First-principles data

Calculations on the (10-12) surface of Cr2GeC MAX phase in P63/mmc with DFT-PBEsol yield a surface formation energy of 1.9 J m⁻².